According to DFT-r2SCAN, Ba₂ScBiO₂Te₃ in Cm, monoclinic has a calculated band gap of 2.1 eV.
According to HSE12s+SOC, LiAgPb₂S₃ in Cm, monoclinic has a calculated band gap of 1.0 eV.
According to DFT-PBEsol, Cu₂In₂Se₂TeS in P1, triclinic (remark: doubtful: the gap is so narrow that the bands may be crossed or inverted) has a calculated band gap of 0.0 eV.
According to HSE06+D3(BJ), GeSeTe in Immm, orthorhombic has an enthalpy of formation of -0.1 eV atom⁻¹.
At the DFT-HSE06 level, MoRu₃Ni₂ in Amm2, orthorhombic (+2% [100] uniaxial strain, lateral dimensions fixed) (remark: doubtful: the k-mesh, or the interpolation on it, may be too coarse) shows an electronic density of states near the Fermi level (within about 0.2 eV) of 0.718 states/eV per atom.
According to DFT (LDA), Al3SbO7 in R3m has a directional harmonic mean hole mass ⟨1/mh*⟩⁻¹ of 2.467 m_e.
According to DFT (LDA), C₁₈H₁₄O₂S₂ in P1̄, triclinic has an electron effective mass of 1.18 m_e.
According to DFT-PBEsol, BaSrPb in P4/nmm, tetragonal has an enthalpy of formation of -0.6 eV atom⁻¹.
At the DFT-r2SCAN level, K₂MnS₂ in Ibam, orthorhombic (uniaxial [100] strain of -0.75%) shows a longest S–X distance (X = first-shell neighbor) of 2.439 angstrom and a strain averaged over the two transverse directions of 0.254 %.
At the N12 level, Fe₂PdNi₅ in Pbam, orthorhombic (+1% biaxial (001) strain at constant perpendicular cell length) shows an electronic density of states near the Fermi level (within about 0.4 eV) of 0.996 states/eV per atom, a spin polarization P close to the Fermi level of -68.12 % and a maximum spin magnetic moment on a single atom of 2.837 μB.
At the DFT-r2SCAN level, TaPt₃ in I4/mmm, tetragonal shows a bulk modulus B0 of 282 GPa.
According to r2SCAN+D3(BJ), VHfTaS₆ in R3, rhombohedral has a mean atomic volume of 20 Å3/atom.